Simulation summary

PBEsol on r²SCAN+rVV10 geometries predicts that (111)-oriented polar orthorhombic Hf0.5Zr0.5O2 (space group Pca2_1) between short-circuited (0001)-oriented ruthenium electrodes (6 cation planes thick, ordered alloy, hcp Ru strained to fit the film, abrupt single-domain model, polarization counted from cubic fluorite, polarized from bottom to top, with one O vacancy just under cation plane 3 from the bottom (by its place in the cubic fluorite), on a site that is fourfold in the bulk, one per 45 Å², neutral cell) (remark: not checked against measurements) has a vacancy formation energy (relative to O2 at 0 K, uncorrected) of 6.07 eV.